DFT results

Q: What does r2SCAN+U give for Ba$_{2}$FeWO$_{6}$ [I4/mmm, No. 139]?
A: The elastic shear modulus is 62 GPa and the Young's modulus is 162 GPa.